Simulation summary

Sc3AsS3 (Cm, monoclinic) / HSE06 / average nearest-neighbor distance at the 4-coordinate Sc site 2.515 angstrom
indium scandium selenide (InScSe2) (C2/m, monoclinic) / r²SCAN / average nearest-neighbor distance at the 4-coordinate Sc site 2.727 angstrom
copper mercury scandium sulfide (Cu2HgSc2S5) (Cm, monoclinic) / r²SCAN / average nearest-neighbor distance at the 4-coordinate Sc site 2.460 angstrom
AgZn2ScSe4 (Pm) / PBEsol / average nearest-neighbor distance at the 4-coordinate Sc site 2.571 angstrom